formula	symmetry	method	E_mix (ref. InSnSb and InSnBi, both P3m1) [meV/atom]
Bi₃In₄SbSn₄	P3m1	MACE-MPA-0 (machine-learned potential)	-1.626